## tetragonal FePt3 (No. 123)
DFT-r2SCAN results
magnetic moment per atom: 0.00 μB/atom
experiment: FePt3 (disordered, Fm-3m): saturation moment per atom 1 μB (disordered by plastic deformation, 24.9 at.% Fe)

## tetragonal CoNi2Al3 (No. 123), (001) biaxial strain, ε = -1%
DFT (LDA) results
magnetic moment per atom: 0.00 μB/atom

## rhombohedral TiCr3S6 (No. 146)
rev-vdW-DF2+U results
remark: doubtful
magnetic moment per atom: 0.20 μB/atom

## VO2, 2D sheet
PW91 results
remark: doubtful
magnetic moment per atom: 0.33 μB/atom

## monoclinic HfVO4 (No. 14)
DFT-r2SCAN results
magnetic moment per atom: 0.17 μB/atom

## trigonal TiVI6 (No. 162), uniaxial strain ε = -0.5% along [0001]
LDA (VWN) results
magnetic moment per atom: 0.30 μB/atom

## rhombohedral ScBi2FeO6 (No. 146), +3% biaxial (0001) strain at constant perpendicular cell length
DFT-PBEsol results
magnetic moment per atom: 0.50 μB/atom

## hcp Ni (P63/mmc)
DFT-PBEsol results
magnetic moment per atom: 0.62 μB/atom
experiment: Ni (fcc, Fm-3m): saturation moment per atom 0.6 μB